Crystal; Space group; Case; Theory; Remark; Result
NiAs-type AlP; P63/mmc; -; HSEsol; -; N(E) within ~0.4 eV of EF 0.117 states/eV per atom
KAgF6; R-3m, no. 166; Cd-on-Ag substitution, on 1 of 4 sublattice sites; PBEsol+D3(BJ); doubtful: it includes the strain energy of another functional's geometry; substitution energy E_sub 0.44 eV